DFT results

the transition state of the gas-phase reaction Al(CH3)3 + Si(NH2)(OSiH3)3 → Al(NHSi(OSiH3)3)(CH3)2 + CH4, singlet path; second reactant: a molecular model of an amino group on oxide; surface modeled: silicon oxynitride; ωB97X-D3(BJ); H-C distance (forming bond): 1.47 Å; H-C Mayer bond order (forming bond): 0.42
reactant complex of the gas-phase reaction Hf(CH3O)(MeCp)2(CH3) + SiH3NHSiH3 → Hf(N(SiH3)2)(CH3O)(MeCp)(CH3) + MeCpH, singlet; second reactant: a molecular model of an imide bridge; surface modeled: silicon nitride; MeCpH: 1-methylcyclopentadiene; ωB97X-D3(BJ); H-C distance (bond that the reaction forms): 3.22 Å; H-C Mayer bond order (bond that the reaction forms): 0.00
product complex of the gas-phase protolysis IrCp(CO)2 + HI → IrI(CO)2 + CpH, 2S+1 = 1; ωB97X-D3(BJ); H-C distance (bond that the reaction forms): 1.10 Å; H-C Mayer bond order (bond that the reaction forms): 0.95
intermediate of the gas-phase protolysis Mo(CH2CHCH2)Cp(CO)2 + HCl → MoCpCl(CO)2 + CH3CHCH2, singlet electronic state, Mo still bonded to C and H newly bonded to C, no other reacting bonds present; ωB97X-D3(BJ); H-C distance (bond that the reaction forms): 1.19 Å; H-C Mayer bond order (bond that the reaction forms): 0.66
bimolecular gas-phase addition step CH₄ + MoO₂Br₂ → Mo(CH₃O)(OH)Br₂; ωB97X-D3(BJ); H-C distance (broken bond, in the product): 4.69 Å; H-C Mayer bond order (broken bond, in the product): 0.00; H-O distance (new bond in the product): 0.97 Å; H-O Mayer bond order (new bond in the product): 0.93; C-O distance (new bond in the product): 1.42 Å; C-O Mayer bond order (new bond in the product): 0.86
the transition state of the gas-phase reaction Al(CH3CH(CH3)O)(CH3)2 + HOSiH2OSiH2OH → Al(OSiH2OSiH2OH)(CH3CH(CH3)O)(CH3) + CH4, singlet path; second reactant: a molecular model of a pair of neighbouring silanols; surface modeled: silica; ωB97X-D3(BJ); H-C distance (forming bond): 1.50 Å; H-C Mayer bond order (forming bond): 0.37
product complex of the gas-phase protolysis Ir(MeCp)(chd) + N2H4 → Ir(NH2NH)(chd) + MeCpH, singlet; MeCpH: 1-methylcyclopentadiene, chd: 1,3-cyclohexadiene; ωB97X-D3(BJ); H-C distance (bond that the reaction forms): 1.10 Å; H-C Mayer bond order (bond that the reaction forms): 0.90
the gas-phase reaction Hf(MeCp)2(CH3)2 + HOSiH2OSiH2OH → Hf(OSiH2OSiH2OH)(MeCp)(CH3)2 + MeCpH, second reactant: a molecular model of a pair of neighbouring silanols; surface modeled: silica; MeCpH: 1-methylcyclopentadiene; ωB97X-D3(BJ); H-C distance (new bond in the second product): 1.11 Å; H-C Mayer bond order (new bond in the second product): 0.92
the transition state of the gas-phase reaction Al(CH3CH(CH3)O)(CH3)2 + Si(OH)(NH2)3 → Al(CH3CH(CH3)O)(OSi(NH2)3)(CH3) + CH4, singlet path; second reactant: a molecular model of a silanol on nitride; surface modeled: silicon nitride; ωB97X-D3(BJ); H-C distance (forming bond): 1.48 Å; H-C Mayer bond order (forming bond): 0.40
transition state of the gas-phase protolysis NiCp2 + HCOOH → Ni(HCOO)Cp + CpH, triplet pathway; ωB97X-D3(BJ); H-C distance (forming bond): 1.38 Å; H-C Mayer bond order (forming bond): 0.48
the transition state of the gas-phase reaction Ru(cyclo[CHCHCHCHN])(EtCp) + Si(OH)(NH2)3 → Ru(cyclo[CHCHCHCHN])(OSi(NH2)3) + EtCpH, singlet path; second reactant: a molecular model of a silanol on nitride; surface modeled: silicon nitride; EtCpH: 1-ethylcyclopentadiene; ωB97X-D3(BJ) (remark: another of the model's groups binds in the highest saddle, which may lie too low); H-C distance (forming bond): 1.40 Å; H-C Mayer bond order (forming bond): 0.50
gas-phase silyl-transfer TS leading from the reactants In(CH₃)₃ and SiH₂Cl₂ to the products In(SiHCl₂)(CH₃)₂ and CH₄, on the S = 0 spin surface; ωB97X-D3(BJ); H-C distance (forming bond): 1.54 Å; H-C Mayer bond order (forming bond): 0.35
initial adduct of Al(CH₃)₃ with Si(OH)₂(OSiH₃)₂ in their gas-phase reaction to form Al(OSi(OH)(OSiH₃)₂)(CH₃)₂ and CH₄, singlet; second reactant: a molecular model of a geminal silanol; surface modeled: silica; ωB97X-D3(BJ); H-C distance (bond that the reaction forms): 2.80 Å; H-C Mayer bond order (bond that the reaction forms): 0.00
transition state of the gas-phase silylation Pt(CH3)2(cod) + SiH4 → Pt(SiH3)(CH3)(cod) + CH4, singlet path, step 1 of 2; cod: 1,5-cyclooctadiene; ωB97X-D3(BJ); H-C distance (bond that the reaction forms): 2.56 Å; H-C Mayer bond order (bond that the reaction forms): 0.00
pre-reaction complex of the gas-phase addition MoO₂F₂ + HCHO → Mo(HCOO)(OH)F₂, 2S+1 = 1; ωB97X-D3(BJ); H-C distance (bond that the reaction breaks): 1.11 Å; H-C Mayer bond order (bond that the reaction breaks): 0.93; H-O distance (bond that the reaction forms): 2.32 Å; H-O Mayer bond order (bond that the reaction forms): 0.00; C-O distance (bond that the reaction forms): 3.51 Å; C-O Mayer bond order (bond that the reaction forms): 0.00
transition state of the gas-phase silylation InCp + SiH4 → In(SiH3) + CpH, on the S = 0 spin surface; ωB97X-D3(BJ); H-C distance (forming bond): 1.42 Å; H-C Mayer bond order (forming bond): 0.39
transition state of the gas-phase silylation Ru(C2H5)Cp(CO)2 + SiHCl3 → Ru(SiCl3)Cp(CO)2 + C2H6, on the S = 0 spin surface; ωB97X-D3(BJ); H-C distance (forming bond): 1.88 Å; H-C Mayer bond order (forming bond): 0.13
transition state for the gas-phase protolysis reaction Al(CH₃)₃ + CH₃OH → Al(CH₃O)(CH₃)₂ + CH₄, on the S = 0 spin surface; ωB97X-D3(BJ); H-C distance (forming bond): 1.49 Å; H-C Mayer bond order (forming bond): 0.37
transition state of the gas-phase reaction Al(CH3CH(CH3)O)(CH3)2 + Si(OH)2(OSiH3)2 → Al(OSi(OH)(OSiH3)2)(CH3CH(CH3)O)(CH3) + CH4, singlet path; second reactant: a molecular model of a geminal silanol; surface modeled: silica; ωB97X-D3(BJ); H-C distance (forming bond): 1.50 Å; H-C Mayer bond order (forming bond): 0.38
the product complex of the gas-phase protolysis Ir(CH2CHCH2)(CO)3 + N2H4 → Ir(NH2NH)(CO)3 + CH3CHCH2, singlet; ωB97X-D3(BJ); H-C distance (bond that the reaction forms): 1.10 Å; H-C Mayer bond order (bond that the reaction forms): 0.95
the transition state of the gas-phase reaction HfCp2Cl2 + SiH3OH → Hf(OSiH3)CpCl2 + CpH, singlet path; second reactant: a molecular model of a lone silanol, in its smallest model; surface modeled: silica; ωB97X-D3(BJ); H-C distance (forming bond): 1.36 Å; H-C Mayer bond order (forming bond): 0.52
the product complex of the gas-phase protolysis Pt(MeCp)(CH3)3 + HI → Pt(CH3)3I + MeCpH, singlet; MeCpH: 1-methylcyclopentadiene; ωB97X-D3(BJ); H-C distance (bond that the reaction forms): 1.10 Å; H-C Mayer bond order (bond that the reaction forms): 0.92
product complex of the gas-phase protolysis Ir(MeCp)(cod) + HI → Ir(cod)I + MeCpH, singlet; MeCpH: 1-methylcyclopentadiene, cod: 1,5-cyclooctadiene; ωB97X-D3(BJ); H-C distance (bond that the reaction forms): 1.10 Å; H-C Mayer bond order (bond that the reaction forms): 0.95
product-side complex in the gas-phase protolytic ligand exchange Ir(CH₂CHCH₂)(CO)₃ + HCOOH → Ir(HCOO)(CO)₃ + CH₃CHCH₂, 2S+1 = 1; ωB97X-D3(BJ); H-C distance (bond that the reaction forms): 1.10 Å; H-C Mayer bond order (bond that the reaction forms): 0.97